First-principles data

optB86b-vdW on r2SCAN geometries predicts that vacancy-mediated migration of lanthanum in intermetallic Mo3Al (Pm-3n, cubic) (substitutional on the Mo site, paired with V_Mo) (remark: not checked against measurements; activation energies built on it missed their lab check) has a migration energy along [010] of 5.04 eV, an upper limit on the migration energy for diffusion in all three dimensions of 5.31 eV and an energy of the highest solute–vacancy exchange transition state above the lowest-energy solute–vacancy pair of 5.04 eV.